Calculated properties

According to DFT-PBEsol, GaIn6P7 (R3m) (-2.4% biaxial strain in the (0001) plane) has an electron band mass of 0.07 m0.

According to PET-OMAD-S (machine-learned potential), the Ti-Ta-Nb-Ru compound TiTa2NbRu4 (Cmmm, orthorhombic) (at 4 GPa) has a mean atomic volume of 15 Å³ per atom.

At the DFT (LDA) level, GaSb (gallium antimonide) (P-6m2, hexagonal) shows an enthalpy of formation of 0.2 eV atom⁻¹. When GaSb (ZnS type, F-43m) is measured, the formation enthalpy is -41.7 kJ/mol (298 K).

According to DFT-PBEsol, InGa2As3 (indium gallium arsenide) (Imm2, orthorhombic) has a mean atomic volume of 24 Å³ per atom.

At the DFT-r2SCAN level, RhNiCuAl3 (Cmcm) shows a mean atomic volume of 13 Å³ per atom.

At the DFT-PBEsol level, Ge (germanium) shows an average DOS within approximately ±0.2 eV of the Fermi level of 0.018 states/eV per atom, a Hill shear modulus of 47.89 GPa, a Hill-averaged Young's modulus of 116.3 GPa, a C11 of 115.0 GPa, a C12 of 44.22 GPa and a C44 of 58.65 GPa. Experimentally, it has a shear modulus of 54.5 GPa (isotropic aggregate from single-crystal elastic constants), a Young's modulus of 130.3 GPa (cubic, 298 K), a C11 of 129 GPa (single crystal, 300 K), a C12 of 47.9 GPa (diamond, single crystal) and a C44 of 67.1 GPa (diamond structure).

At the SevenNet-0 (machine-learned potential) level, S1 Sn3 Te2 (P-3m1, trigonal) shows a wavenumber of the lowest-lying optical phonon at the Brillouin zone centre (negative if imaginary) of -55.14 cm-1.

At the PET-OMat-S (machine-learned potential) level, PtCo2NiSi4 (platinum cobalt nickel silicide) (Pm, monoclinic) shows a B0 of 179 GPa.